Task: estimate the DFT (r2SCAN) result for CaMg$_2$N$_2$ (P-3m1, #164).
Answer: average electron effective mass 0.26 m_0